Computed values

* DB_Si (back-bonded to 1 Ge + 1 O + 1 Si) in the near-interface region of SiO2/Si0.5Ge0.5(001) with Si0.5Ge0.5 strained in plane to Si, 0.7 Å into the Si0.5Ge0.5 from interface 2, total charge +1, reaction: among the atoms of Si-H + H on an anion, a step that breaks O-H and forms H-H: HSE06 hybrid DFT (remark: one path at one site in one model; a more direct path may be much lower; the H2 is bound to the site; this method missed its lab check) relative TS energy (reference: neutral dangling bond alone + H2 gas + hole at Ev of Si0.5Ge0.5) 0.49 eV